Relaxed structures from a DFT study of these cases:
- the F-H pair (F off-centre on a vacant Mo site and interstitial H) in Mo (Im-3m); 108-site supercell
- F off-centre on a vacant Mo site in Mo (Im-3m); 108-site supercell
- interstitial H in Mo (Im-3m); 108-site supercell

They can include metastable forms, forms that only their symmetry keeps from distorting, and reference structures, such as a clean host or a free molecule. Many lattices were held, and may come from another functional. Learned potentials proposed many of the starting structures, and made any amorphous part.

A supercell with F in place of Mo and interstitial H (1 F, 1 H and 107 Mo atoms), relaxed in r2SCAN:
109
Lattice="0 -9.4647 -9.4647 9.4647 -9.4647 0 -9.4647 -9.4647 0" pbc="T T T"
Mo 0 -25.258 -9.462
Mo 0 -22.065 -9.462
Mo -6.309 -18.93 -9.46
Mo 3.156 -18.929 -9.46
Mo 3.157 -15.772 -9.464
Mo 3.157 -12.622 -9.464
H -1.083 -23.662 -9.241
Mo 1.549 -23.662 -7.874
Mo -4.725 -20.503 -7.884
Mo -1.559 -20.488 -7.884
Mo 1.576 -20.508 -7.883
Mo 4.727 -20.509 -7.886
Mo -7.889 -17.351 -7.883
Mo 1.577 -17.351 -7.887
Mo 4.74 -17.356 -7.884
Mo 7.906 -17.371 -7.884
Mo -4.738 -17.35 -7.886
Mo -1.58 -17.348 -7.887
Mo -4.746 -14.197 -7.887
Mo -1.586 -14.197 -7.889
Mo 1.556 -14.197 -7.888
Mo 4.641 -14.197 -7.89
Mo -1.58 -11.046 -7.887
Mo 1.577 -11.043 -7.887
F -2.665 -23.662 -7.815
Mo -0.005 -22.081 -6.303
Mo -3.115 -22.041 -6.272
Mo -6.308 -18.93 -6.313
Mo -3.155 -18.92 -6.309
Mo 0.005 -18.922 -6.307
Mo 3.157 -18.929 -6.313
Mo -6.31 -15.774 -6.309
Mo -3.157 -15.773 -6.313
Mo 0.002 -15.775 -6.31
Mo 3.163 -15.772 -6.313
Mo 6.349 -15.818 -6.272
Mo -6.31 -12.62 -6.309
Mo -3.157 -12.621 -6.313
Mo 0.002 -12.619 -6.31
Mo 3.163 -12.622 -6.313
Mo -3.155 -9.474 -6.309
Mo 0.005 -9.473 -6.307
Mo -0.005 -6.313 -6.303
Mo -1.583 -20.511 -4.736
Mo 1.561 -20.518 -4.743
Mo -4.746 -17.359 -4.725
Mo -1.581 -17.353 -4.729
Mo 1.583 -17.361 -4.723
Mo 4.743 -17.345 -4.738
Mo -7.89 -14.197 -4.733
Mo -4.737 -14.197 -4.734
Mo -1.583 -14.197 -4.739
Mo 1.574 -14.197 -4.733
Mo 4.74 -14.197 -4.73
Mo 7.913 -14.197 -4.712
Mo -4.746 -11.035 -4.725
Mo -1.581 -11.041 -4.729
Mo 1.583 -11.033 -4.723
Mo 4.743 -11.049 -4.738
Mo -1.583 -7.883 -4.736
Mo 1.561 -7.876 -4.743
Mo -3.147 -18.93 -3.156
Mo 0.006 -18.929 -3.154
Mo 3.156 -18.928 -3.156
Mo -6.31 -15.771 -3.155
Mo -3.158 -15.775 -3.169
Mo 0.003 -15.777 -3.163
Mo 3.156 -15.772 -3.157
Mo -6.31 -12.623 -3.155
Mo -3.158 -12.619 -3.169
Mo 0.003 -12.617 -3.163
Mo 3.156 -12.622 -3.157
Mo -3.147 -9.464 -3.156
Mo 0.006 -9.465 -3.154
Mo 3.156 -9.466 -3.156
Mo 6.309 -12.619 -3.146
Mo -3.156 -6.31 -3.146
Mo 0.004 -6.313 -3.147
Mo 0.004 -3.152 -3.147
Mo -1.583 -17.355 -1.576
Mo 1.567 -17.345 -1.568
Mo -4.73 -14.197 -1.582
Mo -1.57 -14.197 -1.604
Mo 1.585 -14.197 -1.581
Mo 4.727 -14.197 -1.575
Mo -4.719 -11.051 -1.566
Mo -7.881 -11.033 -1.587
Mo -1.583 -11.039 -1.576
Mo 1.567 -11.05 -1.568
Mo 4.721 -11.037 -1.583
Mo 7.884 -11.041 -1.579
Mo -4.744 -7.893 -1.583
Mo -1.581 -7.888 -1.579
Mo 1.584 -7.896 -1.587
Mo 4.746 -7.879 -1.566
Mo -1.581 -4.732 -1.575
Mo 1.575 -4.732 -1.576
Mo -3.143 -12.562 -0.047
Mo 3.155 -12.62 0
Mo 0.006 -9.457 -0.003
Mo 6.31 -9.481 0
Mo -3.154 -9.449 0
Mo 6.322 -6.368 -0.047
Mo -6.31 -6.31 0
Mo -3.156 -6.307 0
Mo 0 -6.31 -0.001
Mo -3.156 -3.157 0
Mo 0 -3.155 -0.001
Mo 0.006 -0.007 -0.003

A supercell with F in place of Mo and interstitial H (1 F, 1 H and 107 Mo atoms), relaxed in r2SCAN:
109
Lattice="0 -9.4647 -9.4647 9.4647 -9.4647 0 -9.4647 -9.4647 0" pbc="T T T"
Mo -6.298 -22.088 -9.463
Mo 3.151 -22.087 -9.462
Mo -6.31 -18.931 -9.459
Mo 3.153 -18.935 -9.463
Mo -6.314 -15.775 -9.462
Mo -3.157 -15.774 -9.455
Mo 0.003 -15.777 -9.463
Mo -3.157 -12.62 -9.461
Mo 1.534 -23.664 -7.887
F -2.655 -23.587 -7.887
Mo -4.721 -20.505 -7.887
Mo -1.552 -20.487 -7.887
Mo 1.575 -20.51 -7.887
Mo 4.729 -20.509 -7.887
Mo -4.737 -17.352 -7.887
Mo 1.578 -17.351 -7.887
Mo 4.708 -17.367 -7.887
Mo 7.942 -17.385 -7.887
Mo -7.891 -17.35 -7.887
Mo -1.579 -17.349 -7.887
H 6.361 -16.407 -7.887
Mo -4.746 -14.197 -7.887
Mo -1.585 -14.198 -7.887
Mo 1.559 -14.199 -7.887
Mo 4.645 -14.183 -7.887
Mo -1.579 -11.049 -7.887
Mo 1.58 -11.044 -7.887
Mo -0.01 -22.084 -6.308
Mo 3.151 -22.087 -6.312
Mo -3.112 -22.049 -6.266
Mo -6.31 -18.931 -6.316
Mo -3.156 -18.922 -6.31
Mo 0.005 -18.924 -6.308
Mo 3.153 -18.935 -6.312
Mo -6.314 -15.775 -6.313
Mo -3.157 -15.774 -6.319
Mo 0.003 -15.777 -6.311
Mo 3.161 -15.771 -6.308
Mo 9.453 -15.775 -6.302
Mo -3.157 -12.62 -6.313
Mo 0.004 -12.62 -6.31
Mo 3.166 -12.623 -6.312
Mo -3.156 -9.486 -6.299
Mo 0.01 -9.478 -6.305
Mo 6.335 -15.794 -6.145
Mo -1.582 -20.509 -4.737
Mo 1.561 -20.519 -4.744
Mo -4.746 -17.357 -4.732
Mo -1.58 -17.354 -4.737
Mo 1.585 -17.362 -4.723
Mo 4.744 -17.343 -4.729
Mo -7.892 -14.196 -4.736
Mo -4.738 -14.194 -4.74
Mo -1.58 -14.195 -4.744
Mo 1.577 -14.195 -4.733
Mo 4.734 -14.187 -4.713
Mo 7.911 -14.191 -4.701
Mo -4.747 -11.036 -4.726
Mo -1.58 -11.04 -4.73
Mo 1.584 -11.032 -4.721
Mo 4.743 -11.046 -4.739
Mo -1.577 -7.888 -4.721
Mo 1.561 -7.875 -4.745
Mo -3.147 -18.93 -3.161
Mo 0.006 -18.931 -3.156
Mo -6.312 -15.771 -3.161
Mo -3.158 -15.774 -3.197
Mo 0.003 -15.777 -3.169
Mo -6.312 -12.623 -3.158
Mo -3.157 -12.616 -3.168
Mo 0.005 -12.616 -3.165
Mo 3.152 -12.623 -3.152
Mo -6.311 -9.466 -3.151
Mo 0.006 -9.466 -3.153
Mo 3.154 -9.466 -3.158
Mo 3.153 -15.771 -3.149
Mo 6.308 -12.616 -3.141
Mo -3.147 -9.466 -3.149
Mo -3.158 -6.309 -3.113
Mo 0.003 -6.312 -3.141
Mo 0.005 -3.151 -3.145
Mo -1.577 -17.353 -1.589
Mo 1.561 -17.34 -1.565
Mo -4.731 -14.187 -1.597
Mo -1.554 -14.191 -1.609
Mo 1.572 -14.196 -1.574
Mo 4.727 -14.194 -1.569
Mo 1.561 -11.055 -1.566
Mo -7.88 -11.032 -1.589
Mo -4.722 -11.046 -1.57
Mo -1.582 -11.044 -1.573
Mo 4.717 -11.036 -1.584
Mo 7.885 -11.04 -1.58
Mo -4.746 -7.892 -1.577
Mo -1.58 -7.889 -1.573
Mo 1.585 -7.897 -1.586
Mo 4.744 -7.879 -1.58
Mo -1.58 -4.73 -1.566
Mo 1.577 -4.73 -1.577
Mo -3.13 -15.794 -0.165
Mo -0.011 -15.775 -0.008
Mo -3.112 -12.584 -0.044
Mo -0.01 -12.619 -0.001
Mo -3.156 -9.457 0
Mo 0.005 -9.459 -0.001
Mo 6.309 -9.486 -0.011
Mo 3.161 -6.306 -0.002
Mo 0.004 -3.156 0
Mo 0.01 -0.013 -0.005

A supercell with F in place of Mo and interstitial H (1 F, 1 H and 107 Mo atoms), relaxed in r2SCAN:
109
Lattice="0 -9.4647 -9.4647 9.4647 -9.4647 0 -9.4647 -9.4647 0" pbc="T T T"
Mo -6.307 -22.081 -9.463
Mo 3.153 -22.087 -9.462
Mo -6.309 -18.927 -9.459
Mo 3.152 -18.933 -9.46
Mo -6.309 -15.774 -9.463
Mo -3.159 -15.774 -9.463
Mo -3.158 -12.621 -9.463
H 4.795 -15.762 -8.696
F -2.648 -23.692 -7.886
Mo 1.538 -23.662 -7.888
Mo -4.725 -20.494 -7.885
Mo -1.56 -20.496 -7.888
Mo 1.572 -20.512 -7.886
Mo 4.727 -20.515 -7.884
Mo -1.581 -17.35 -7.889
Mo 1.574 -17.354 -7.886
Mo 4.74 -17.405 -7.852
Mo 7.915 -17.373 -7.885
Mo -7.889 -17.348 -7.887
Mo -4.736 -17.348 -7.887
Mo -4.745 -14.198 -7.887
Mo -1.588 -14.198 -7.889
Mo 1.554 -14.193 -7.887
Mo -1.58 -11.047 -7.886
Mo 1.576 -11.04 -7.887
Mo 4.64 -14.126 -7.85
Mo -0.013 -22.084 -6.31
Mo -3.121 -22.044 -6.265
Mo -6.31 -18.927 -6.312
Mo -3.157 -18.92 -6.309
Mo 0.002 -18.924 -6.309
Mo 3.15 -18.939 -6.306
Mo -6.312 -15.773 -6.313
Mo -3.157 -15.774 -6.314
Mo -0.002 -15.777 -6.312
Mo 3.151 -15.772 -6.298
Mo 9.457 -15.777 -6.311
Mo -6.313 -12.623 -6.31
Mo -3.157 -12.624 -6.311
Mo 0.002 -12.619 -6.309
Mo 3.156 -12.613 -6.304
Mo -3.153 -9.483 -6.301
Mo 0.004 -9.473 -6.307
Mo 6.358 -15.815 -6.242
Mo -1.582 -20.511 -4.736
Mo 1.558 -20.519 -4.743
Mo -4.745 -17.357 -4.726
Mo -1.581 -17.354 -4.732
Mo 1.584 -17.364 -4.723
Mo 4.744 -17.345 -4.732
Mo -7.892 -14.197 -4.738
Mo -4.737 -14.199 -4.735
Mo -1.58 -14.196 -4.74
Mo 1.577 -14.196 -4.732
Mo 4.739 -14.197 -4.721
Mo 7.908 -14.195 -4.716
Mo -4.746 -11.038 -4.724
Mo -1.581 -11.041 -4.728
Mo 1.58 -11.029 -4.718
Mo 4.745 -11.047 -4.737
Mo -1.583 -7.885 -4.734
Mo 1.561 -7.874 -4.744
Mo -3.147 -18.931 -3.156
Mo 0.007 -18.935 -3.159
Mo -6.31 -15.77 -3.162
Mo -3.155 -15.776 -3.175
Mo 0.008 -15.778 -3.167
Mo 3.157 -15.771 -3.153
Mo -6.311 -12.624 -3.155
Mo -3.156 -12.619 -3.168
Mo 0.005 -12.616 -3.165
Mo 3.155 -12.623 -3.152
Mo -6.308 -9.466 -3.153
Mo -3.147 -9.466 -3.153
Mo 0.005 -9.468 -3.157
Mo 3.155 -9.464 -3.154
Mo 0.003 -3.153 -3.15
Mo 6.308 -12.619 -3.143
Mo -3.158 -6.312 -3.141
Mo 0.002 -6.313 -3.149
Mo -1.572 -17.354 -1.585
Mo 1.565 -17.34 -1.567
Mo -4.727 -14.185 -1.594
Mo -1.543 -14.19 -1.605
Mo 1.577 -14.196 -1.575
Mo 4.728 -14.197 -1.572
Mo 1.56 -11.053 -1.564
Mo -7.882 -11.031 -1.589
Mo -4.72 -11.047 -1.566
Mo -1.582 -11.046 -1.574
Mo 4.719 -11.038 -1.58
Mo 7.884 -11.04 -1.58
Mo -4.744 -7.893 -1.58
Mo -1.582 -7.889 -1.58
Mo 1.577 -7.899 -1.592
Mo 4.745 -7.886 -1.578
Mo -1.582 -4.732 -1.574
Mo 1.569 -4.728 -1.584
Mo -3.028 -15.806 -0.093
Mo 0.001 -15.778 -0.006
Mo -3.12 -12.581 -0.047
Mo -0.009 -12.618 -0.002
Mo -9.458 -9.472 -0.003
Mo -3.157 -9.455 0
Mo 0.002 -9.458 -0.003
Mo 6.312 -9.475 -0.001
Mo -0.007 -6.311 -0.003
Mo 3.105 -6.308 -0.027
Mo 0 -3.154 -0.002

A supercell with F in place of Mo and interstitial H (1 F, 1 H and 107 Mo atoms), relaxed in r2SCAN:
109
Lattice="0 -9.4647 -9.4647 9.4647 -9.4647 0 -9.4647 -9.4647 0" pbc="T T T"
Mo -6.302 -22.086 -9.462
Mo -6.308 -18.929 -9.461
Mo 3.155 -18.93 -9.46
Mo -6.311 -15.773 -9.464
Mo -3.154 -15.772 -9.463
Mo 3.163 -15.772 -9.462
Mo -3.153 -12.622 -9.463
H -0.302 -23.903 -7.887
F -2.657 -23.675 -7.887
Mo 1.565 -23.657 -7.887
Mo -4.725 -20.503 -7.887
Mo -1.559 -20.489 -7.887
Mo 1.575 -20.506 -7.887
Mo 4.727 -20.51 -7.887
Mo -7.888 -17.356 -7.887
Mo 1.577 -17.35 -7.887
Mo 4.737 -17.357 -7.887
Mo 7.9 -17.377 -7.887
Mo -4.739 -17.348 -7.887
Mo -1.58 -17.348 -7.887
Mo -4.74 -14.196 -7.887
Mo -1.581 -14.198 -7.887
Mo 1.561 -14.197 -7.887
Mo 4.644 -14.197 -7.887
Mo -1.58 -11.046 -7.887
Mo 1.576 -11.044 -7.887
Mo -0.008 -22.074 -6.3
Mo -3.124 -22.041 -6.267
Mo -6.308 -18.929 -6.314
Mo -3.155 -18.917 -6.31
Mo 0.005 -18.921 -6.307
Mo 3.155 -18.93 -6.314
Mo -6.311 -15.773 -6.311
Mo -3.154 -15.772 -6.312
Mo 0.005 -15.775 -6.309
Mo 3.163 -15.772 -6.312
Mo 6.339 -15.818 -6.266
Mo -6.308 -12.619 -6.31
Mo -3.153 -12.622 -6.312
Mo 0.005 -12.619 -6.309
Mo 3.163 -12.622 -6.312
Mo -3.157 -9.477 -6.309
Mo 0.005 -9.472 -6.307
Mo -0.013 -6.316 -6.302
Mo -1.586 -20.512 -4.737
Mo 1.557 -20.519 -4.744
Mo -4.747 -17.358 -4.727
Mo -1.582 -17.355 -4.729
Mo 1.584 -17.362 -4.723
Mo 4.744 -17.344 -4.741
Mo -7.889 -14.197 -4.73
Mo -4.738 -14.197 -4.736
Mo -1.58 -14.198 -4.736
Mo 1.577 -14.198 -4.734
Mo 4.739 -14.197 -4.728
Mo 7.903 -14.196 -4.711
Mo 4.745 -11.051 -4.742
Mo -4.747 -11.036 -4.725
Mo -1.582 -11.039 -4.73
Mo 1.585 -11.033 -4.723
Mo -1.587 -7.883 -4.737
Mo 1.56 -7.877 -4.743
Mo -3.148 -18.93 -3.156
Mo 0.003 -18.93 -3.155
Mo -6.309 -15.77 -3.156
Mo -3.157 -15.775 -3.167
Mo 0.005 -15.778 -3.161
Mo 3.156 -15.77 -3.154
Mo -6.308 -12.623 -3.155
Mo -3.156 -12.62 -3.167
Mo 0.005 -12.618 -3.164
Mo 3.157 -12.623 -3.155
Mo -6.308 -9.465 -3.154
Mo -3.148 -9.465 -3.154
Mo 0.003 -9.465 -3.154
Mo 3.157 -9.465 -3.156
Mo 6.309 -12.62 -3.143
Mo -3.157 -6.311 -3.143
Mo 0.005 -6.314 -3.148
Mo 0.005 -3.153 -3.146
Mo -1.587 -17.348 -1.573
Mo 1.56 -17.342 -1.567
Mo -4.726 -14.197 -1.581
Mo -1.562 -14.196 -1.599
Mo 1.576 -14.197 -1.58
Mo 4.727 -14.197 -1.574
Mo -4.719 -11.051 -1.568
Mo 1.557 -11.055 -1.566
Mo -7.88 -11.033 -1.587
Mo -1.586 -11.047 -1.572
Mo 4.717 -11.036 -1.584
Mo 7.882 -11.039 -1.58
Mo -4.747 -7.893 -1.583
Mo -1.582 -7.89 -1.58
Mo 1.584 -7.897 -1.587
Mo 4.744 -7.879 -1.569
Mo -1.58 -4.733 -1.574
Mo 1.577 -4.733 -1.576
Mo -3.125 -15.818 -0.043
Mo -0.013 -15.781 -0.007
Mo -3.124 -12.576 -0.043
Mo -0.008 -12.609 -0.01
Mo 3.156 -12.619 0
Mo -3.155 -9.452 0
Mo 0.005 -9.456 -0.002
Mo 6.307 -9.477 -0.001
Mo 0.005 -6.31 -0.001
Mo 0.005 -3.154 -0.001
Mo 0.005 -0.007 -0.003
